DFT results

C-for-O substitution with H introduced near the bixbyite In2O3(001)/amorphous Al2O3 heterointerface, z = 0.4 Å into amorphous Al2O3, with z = 0 at interface 1 / HISS (remark: one site in one model; a metastable level in HSE06; includes a wider rearrangement of the stack; the same calculation in HSE06 missed its lab check) / transition level above valence band of bixbyite In2O3 (+2/+1) 3.50 eV
hydroxylated (0001)-oriented α-Al2O3 slab with 5.1 singly coordinated and 5.1 bridging OH groups per nm², surface O atom (bonded to H and Al, and to Hf of the adsorbate; level with the adsorbate-free surface's top heavy atom; one of 2 alike) beside intact adsorbed HfCl4, 0.73 nm⁻² coverage / PBEsol ΔSCF on r2SCAN+rVV10 geometries (remark: its lab check passed, but had no case like this; a bond of the surface opens) / core-level O 1s binding energy (from the vacuum level of the adsorbate-free surface, calibrated to one measured line) 538.35 eV / core-level O 1s binding-energy shift (relative to the substrate's own line) 1.84 eV
indium gallium oxide (amorphous, 1 In per 2 Ga), O atom (neighbours Ga at 1.86 Å (which has 5 O), Ga at 1.89 Å (6 O), Ga at 1.94 Å (5 O)), quenched sample no. 2, free of defects, convolved with a 1 eV broadening function, energies calibrated on the observed peak of ZnO / r2SCAN with half a core hole (remark: such values missed their lab check; a learned potential made the glass) / onset of the O K-edge absorption (where the cross-section reaches 0.25 Mb) 533.05 eV / centroid of the O K-edge absorption (over 528 to 548 eV) 539.38 eV / peak energy of the O K-edge absorption (1st of 2 peaks) 534.5 eV / peak energy of the O K-edge absorption (2nd of 2 peaks) 540.9 eV
wurtzite GaN, Be–Al complex (BeGa–AlGa), charge -1, atom: Al with 4 N at 1.88 to 1.93 Å, part of the defect / HSE06 ΔSCF on r2SCAN geometries (remark: such values missed their lab check, which had only other elements) / core-level Al 2p binding-energy shift (relative to Al on Ga's site at charge 0) -0.47 eV
a single Ru adatom on monolayer h-BN under 3% of biaxial tension / transition-state theory on PBEsol with r2SCAN+rVV10's prefactor (remark: the same calculation in r2SCAN+rVV10 missed its lab check on barriers) / rate per path of hopping in the easiest direction (25 °C) 200 s⁻¹ / rate per path of hopping in the easiest direction (100 °C) 22000 s⁻¹ / rate per path of hopping in the easiest direction (250 °C) 4.8e+06 s⁻¹ / rate per path of hopping in the easiest direction (400 °C) 9.5e+07 s⁻¹
gas-phase ligand exchange TiH(N(CH3)2)2Cl + SiH4 → TiH2(N(CH3)2)2 + SiH3Cl / ωB97M-V//ωB97X-D3(BJ) (remark: not checked against measurements; a lower saddle may exist; one step's saddle wasn't found in DFT) / transition-state enthalpy at 298 K (relative to the separated reactants, singlet path, step 1 of 2) 118.1 kJ/mol
hexagonal La2O3 (P-3m1), Si on La's site next to interstitial H, charge +2, C1 but nearly Cs symmetry / r2SCAN meta-GGA (remark: may depend on the cell's size and k-points) / bond length H-O (at the defect) 0.975 Å / distance H···O (to the nearest acceptor that the defect's H faces) 2.095 Å / mean distance from Si to 4 O neighbours (for the defect's Si) 1.653 Å / net spin moment 0 μB
perovskite CaTiO3 with 1 Na for Ca and 1 Ta for Ti in 8 formula units, one quasi-random cell, stress-free, space group P1 / DD-PBE0 on r2SCAN+rVV10 geometries (remark: not checked against measurements) / calculated band gap 4.02 eV
(010) face of orthorhombic NiSi (Pnma, b shortest), initially bare, with oxygen adsorbed at an areal density of 14.2 atoms nm⁻², 1.13 nm² supercell / r2SCAN+rVV10 (remark: a rebuilt layer, which a real surface needn't reach; the starting surface has a lower form) / number of broken back bonds in the cell 45
reaction Co(CH2CHCH2)(CO)3* → Co(CH2CHCH)(CO)3* + H* on Si-terminated CoSi2(111) precovered with 5.4 CH3 per nm², supercell area of 1.49 nm² / harmonic transition-state theory on r2SCAN+rVV10//rev-vdW-DF2 (remark: the same calculation in rev-vdW-DF2 missed its lab check on clean surfaces' barriers; the surface itself rearranges; may be too fast, as any rise to the separated fragments isn't counted) / log10 of the forward rate constant in s⁻¹ (200 °C) 0.5 / log10 of the forward rate constant in s⁻¹ (300 °C) 2.7 / log10 of the forward rate constant in s⁻¹ (400 °C) 4.2
In on As's site near the interface of HfO2 on In-terminated InAs(001), 1.1 Å into the InAs from interface 2, the lower cation-terminated (001) face of InAs against HfO2, at a site bonded to 4 In / HSE06 hybrid DFT (remark: one site in one model; one charge is only metastable; this method missed its lab check) / vertical level above valence band of InAs (charge -1 to -2) 1.05 eV / relaxation energy after the vertical transition (charge -1 to -2) 0.30 eV / vertical level above valence band of InAs (charge -2 to -1) 0.48 eV / relaxation energy after the vertical transition (charge -2 to -1) 0.27 eV / mass-weighted displacement ΔQ between the charge states (-1/-2) 3.8 amu^½ Å
dissociation of adsorbed CH3OH into adsorbed CH3O and H on Cl-precovered Rh(211) (5.6 Cl atoms per nm²), supercell area of 1.07 nm² / r2SCAN+rVV10//rev-vdW-DF2 (remark: the same calculation in rev-vdW-DF2 missed its lab check on clean surfaces' barriers; the slab's lower magnetic state isn't used) / activation barrier from the adsorbed reactant 1.01 eV / reverse activation barrier from the separately adsorbed products 0.67 eV / energy of the transition state less that on the clean surface, both relative to the gas 0.52 eV